Computed values

(V_O + 2F) near the interface of 4H-SiC(0001) with overlying Al$_{2}$O$_{3}$, a-Al$_{2}$O$_{3}$, 0.8 Å from interface 1 with the Si-terminated (0001) face of 4H-SiC by DFT (r2SCAN) (remark: one site in one model; includes a wider rearrangement of the stack; not checked against measurements) → binding energy (positive if bound) relative to 2 separate atoms of interstitial F 2.8 Å into the amorphous Al2O3 (Fermi level at mid-gap of 4H-SiC) 1.52 eV, binding energy (positive if bound) relative to 2 separate atoms of interstitial F 2.8 Å into the amorphous Al2O3 (Fermi level at the CBM of 4H-SiC) -1.08 eV
bilayer of GaSe-type GaInSe2 (Se-Ga-In-Se from the bottom) on GaSe-type GaInSe2 (Se-In-Ga-Se from the bottom) in AbbA AccA stacking, stacking written from the bottom layer up, anion sites capitalized by optB86b-vdW (remark: not checked against measurements; sensitive to the choice of valence shells) → energy relative to AbbA BaaB stacking 79.44 meV per unit cell, interlayer spacing between the facing atomic planes 3.849 Å
rutile (titania), $\mathrm{Cu_{Ti}}$, total magnetic moment 2 μB for q = -1 and 1 μB for q = -2 by hybrid DFT (HSE06) (remark: depends on the cell's size; the host also self-traps holes; such energies were too low in their lab check) → vertical emission energy if radiative (hole capture at charge -2) 0.05 eV, vertical photoionization energy (hole release from charge -1) 1.73 eV
aqueous conversion of [Ce(C6H4O2)2(OH)(H2O)]²⁻ (roughly trigonal prismatic, doublet, ligand bound by 4 phenolic O) to [Ce(C6H4O2)2(OH)(H2O)2]²⁻ (octahedral, doublet, ligand bound by 3 phenolic O), balanced by liquid water; ligand, in any protonation state: catecholate by r2SCAN-D4/SMD//B3LYP-D4 with no outer waters (remark: not checked against measurements; Ce's f orbital was held fixed, which can move it by several kJ/mol) → standard Gibbs energy change at 25 °C 11.7 kJ/mol
the reaction SiH3Cl* → SiH3* + Cl* on Si-terminated TaSi2(10-12) precovered with 7.9 Br per nm², 1.53 nm² cell by harmonic transition-state theory on optB88-vdW//rev-vdW-DF2 (remark: the same calculation in rev-vdW-DF2 missed its lab check on clean surfaces' barriers; the layer has a lower arrangement that the search missed; the surface itself rearranges; the layer rearranges into a higher form than its reference, and a lower one may exist; may include a further rebuilding of the surface) → log10 of the reaction probability per collision from the gas (300 °C, if the layer doesn't block it) -20.3
the reaction SiH3N(CH3)2* → N(CH3)2* + SiH3* on Si-terminated tetragonal WSi2(112) precovered with 14.5 F per nm², 1.24 nm² cell by optB88-vdW//rev-vdW-DF2 (remark: the same calculation in rev-vdW-DF2 missed its lab check on clean surfaces' barriers; the surface itself rearranges; the layer rearranges into a higher form than its reference, and a lower one may exist; the layer has a lower arrangement that the search missed; the barrier may be too high, as the path starts above the reactants' lowest state; may include a further rebuilding of the surface) → activation barrier from the adsorbed reactant 2.75 eV
clean Pd(111), Cl atom (bonded to 3 Pd of the surface) of reacted ClF3 (split into Cl (on Pd) and 3 × F (on Pd)), surface concentration Γ = 0.95 nm⁻² by RPBE ΔSCF on r2SCAN+rVV10 geometries (remark: not checked against measurements; other products may be lower) → core-level Cl 2p3/2 binding-energy shift (relative to Cl bonded to 3 F in gaseous ClF3, after adding the adsorbate-free surface's work function) -9.31 eV
trigonal ditantalum nitride (space group #162), $\mathrm{Pt_{N}}$, energetically preferred site among the inequivalent ones by RPBE on r2SCAN geometries (remark: not checked against measurements) → solution energy (against bulk Pt and N2) 6.52 eV
ZrO$_{2}$(-111) (monoclinic, hydroxylated, bridging OH at 4.5 nm⁻²), N atom (in C7H10NZr; bonded to 2 C and Zr, and to Zr of the surface) of the adsorbed product of the step O-Zr(C5H5)(NMe2)2* → O-Zr(C5H5)(NMeCH2)* + HNMe2 (earlier: ZrCp(NMe2)3 binds at O-H and loses NMe2 as HNMe2), surface concentration Γ = 0.75 nm⁻² by PBEsol ΔSCF on r2SCAN+rVV10 geometries (remark: its lab check passed, but had no case like this; the product may have lower forms) → core-level N 1s binding energy (from the vacuum level of the adsorbate-free surface, calibrated to one measured line) 402.46 eV
monolayer of MoS2, then modified (added F: 2.9 per nm²), recoil ejection of S2MoF3 from the surface, kick along the outward normal to the group S2MoF3 as a whole, which has 2 S-Mo bonds to the surface and whose S lies 3.93 Å below the highest atom, 1.40 nm² cell at 0 K by DFT (r2SCAN) → mean length of its S-Mo bonds to the surface (before the kick) 2.45 Å, mean S-Mo bond length within the group (before the kick) 2.23 Å, mean F-Mo bond length within the group (before the kick) 1.88 Å, total Bader charge of the group (before the kick) -0.44 e, Bader charge of the kicked S (before the kick) -0.61 e, mean Bader charge of the Mo bonded to it (before the kick) 1.15 e
hexagonal molybdenum phosphide (space group #187), isolated 0.65 nm thick (11-20) slab, 4-atomic-layer slab, ordered N adsorption on the top side at a coverage of 5.6 × 10¹⁴ atoms/cm², conduction along [1-100] at 300 K by DFT (r2SCAN) (remark: not checked against measurements; magnetic here, unlike the bulk, perhaps spuriously; functionals differ widely on its moments) → ballistic conductance per width 2.76 G₀/nm, ballistic conductance per cross-sectional area 0.331 ×10¹⁵ S/m², ratio to the bulk's ballistic conductance per area 0.557, ratio to the bulk's conductivity (at the same constant relaxation time) 0.214, share of the ballistic conductance in the majority spin channel 65 %, ratio to the clean film's ballistic conductance (along the same crystal direction) 1.08
bare (110) surface of GaAs, etch step *AsH2 + *AsH → *As + AsH3(g) (AsH3 forming from AsH2 and a neighbouring AsH; once the site has reacted with 3 HCl), computational cell spanning 1.35 nm² in the surface plane by transition-state theory on r2SCAN+rVV10 (remark: not checked against measurements; the initial surface may have a lower form; the products lie above the transition state) → log10 of the rate constant of crossing the barrier in s⁻¹ (25 °C) -11.9, log10 of the rate constant of crossing the barrier in s⁻¹ (250 °C) -0.8, log10 of the rate constant of crossing the barrier in s⁻¹ (600 °C) 5.2
Langmuir–Hinshelwood step Ta(CH$_{3}$)$_{3}$Cl$_{2}$* + H* → Ta(CH$_{3}$)$_{3}$Cl* + HCl* on H-precovered (17.2 H per nm²), Al-terminated Al$_{3}$Ta(110), 1.4 nm² of surface per periodic cell by harmonic transition-state theory on optB88-vdW//rev-vdW-DF2 (remark: the same calculation in rev-vdW-DF2 missed its lab check on clean surfaces' barriers; the surface itself rearranges; the layer rearranges into a higher form than its reference, and a lower one may exist; the barrier may be too high, as the path starts above the reactants' lowest state; the search may have missed a lower arrangement of the layer; may include a further rebuilding of the surface; the path's real top is probably higher; a lower path may have been missed; only an estimate, as no saddle converged; may be too fast, as any rise to the separated fragments isn't counted) → log10 of the forward rate constant in s⁻¹ (200 °C, per site at unit coverages) -22.8, log10 of the forward rate constant in s⁻¹ (300 °C, per site at unit coverages) -16.1, log10 of the forward rate constant in s⁻¹ (400 °C, per site at unit coverages) -11.4
amorphous In-Zn oxide (In:Zn = 1:3), Zn atom (bonded to 4 O at 1.89 to 2.00 Å), defect-free, quenched sample 7 by LAK on r2SCAN geometries (remark: such values missed their lab check; a learned potential made the glass) → quadrupole coupling C_Q of ⁶⁷Zn -16.5 MHz
amorphous oxide with a metal composition of In:Ga:Zn = 1:1:4, Zn atom (bonded to 4 O; 3.37 Å from the defect) at interstitial H (charge -1; as H on metal; nearest metals In at 1.8 Å, In at 2.1 Å, Zn at 2.2 Å, Zn at 2.4 Å and Zn at 3.2 Å) by DFT (r2SCAN) (remark: such values missed their lab check; a learned potential made the glass; usually not the lowest form at this charge) → quadrupole coupling C_Q of ⁶⁷Zn -19.6 MHz, field-gradient asymmetry η 0.62
hexagonal ruthenium metal (space group #194), random distribution of Cl on the Ru sublattice, defect-to-lattice-site ratio 3.1:100, frozen ions, orientationally averaged by r2SCAN + Kubo-Greenwood on PBEsol geometries → residual resistivity 27.5 μΩ cm, residual resistivity per defect concentration 8.8 μΩ cm per % of sites